{"compound": "O vacancy with added NH near the interface of SiO2 on Si0.5Ge0.5(001) strained to Si", "system": "0.3 Å into the Si0.5Ge0.5 from interface 1", "method": "hybrid DFT (HSE06)", "remark": "one site in one model; one charge is only metastable; the passivant doesn't stay bonded at the defect; its rebonding leaves an atom further out short of a bond; this method missed its lab check", "energy of the 0/-1 transition level relative to the valence-band edge of Si0.5Ge0.5 [eV]": 3.44, "energy of the 0/-2 transition level relative to the valence-band edge of Si0.5Ge0.5 [eV]": 2.01}
{"compound": "hydrogenated amorphous silicon carbide (SiC:H) with 42% H (modelled as Si40C44H60)", "system": "reaction Si-C + HCl → Si-Cl + H-C of one molecule with one Si-C bond, at one 1.92 Å bond picked as typical, with the attacked Si bonded to 4 C, and the leaving C to 2 H and 2 Si at angles of 103°, 109° and 120° to the bond, at the transition state", "method": "r2SCAN+rVV10", "remark": "the glass is a bond-switching model", "Bader effective charge of the Si being attacked [e]": 2.61, "atoms-in-molecules (AIM) net charge of the leaving carbon [e]": -1.25, "AIM charge on the chlorine atom from the reactant molecule [e]": -0.65, "Bader charge of the transferred hydrogen [e]": 0.28}